Compound	System	Functional	On-site force constant of Re (in any direction) [eV/Å²]
3C-silicon carbide	Re incorporated on the Si sublattice (ReSi), charge +1, 2 unpaired electrons	DFT (PBEsol)	27.6